MACE-MPA-0 (machine-learned potential) gives rhombohedral InLaTe2 (R3m, No. 160) (remark: without LO-TO splitting) a highest phonon wavenumber at q = 0 (without LO–TO splitting) of 131 cm^-1.
SG4 predicts that tetragonal Y3Pd2Zn (P4/mmm, No. 123) has a cell volume per atom of 21.1 Å³ per atom.
AM05 predicts that cubic Cr2MoCo (Fm-3m, No. 225) (remark: doubtful) has a magnetization M of 0.74 Bohr magnetons per atom.
PET-MAD-S 1.6 (machine-learned potential) predicts that CsZnAs (C2/m) has a formation energy per atom of -0.55 eV/atom.
vdW-DF-C09 predicts that trigonal In3GaAl2As6 (P3m1, No. 156) (remark: doubtful: it includes the strain energy of another functional's geometry) has a formation energy per atom of -0.27 eV/atom.
vdW-DF3-opt2 gives cubic AgInC4N4 (P-43m, No. 215) a Poisson's ratio ν_H in the Hill approximation of 0.488, an aggregate compressional wave velocity V_P of 3.876 km s⁻¹, a transverse elastic wave velocity in the polycrystal of 0.582 km s⁻¹ and a Debye temperature Θ_D from the average sound velocity of 66.96 K.
r2SCAN gives hexagonal Zr5TiN6 (P-6m2, No. 187) a room-temperature resistivity of 21.7 μΩ cm.
r2SCAN predicts that orthorhombic MgPd2Zn (Cmmm, No. 65) has a density of states within about 0.2 eV of the Fermi energy of 0.280 states/eV per atom, a mean Fermi velocity ⟨v_F⟩ of 8.468 10⁵ m/s, a ħω_p (directional average) of 6.989 eV and an orientation-averaged ρλ product of 11.57 10⁻¹⁶ Ω m².